DFT results

Compound	Space group	Case	Method	Result
BiNb2Ta	P4_2/mmc	-	Meep, on r2SCAN	dense L/S contrast of the mask 94.2 %; reticle-induced offset in best focus between two pitches 6.9 nm
Pt16Sn15S17	R3	-	DFT-r2SCAN	ρ_calc 9.74 g cm⁻³; cohesive energy of the solid 4.57 eV atom⁻¹
Pd4SbSn3Zr4	P-43m	-	DFT-r2SCAN	ρ_calc 8.16 g cm⁻³; E_compound − E_competing phases 12 meV atom⁻¹; total density of states (TDOS) at EF 0.28 per eV per atom
AsCuTe	C2/c	temperature: 300	r2SCAN+rVV10	highest principal lattice thermal conductivity (LTC) at 300 K from an r2SCAN phonon BTE calculation 1.30 W/m-K; lattice contribution to the thermal conductivity at 300 K (directional average, single isotope per element, r2SCAN + BTE) 0.94 W/m-K; four-phonon contribution to the total scattering rate of heat-carrying phonons at 300 K (BTE, r2SCAN) 31.0 %; mean free path above which phonons carry half of the heat at 300 K (Boltzmann transport, r²SCAN) 9.1 nm; r2SCAN phonon thermal conductivity in the a direction at 300 K from Boltzmann transport theory 1.08 W/m-K; lattice thermal conductivity along the b axis at 300 K (BTE, r2SCAN) 0.49 W/m-K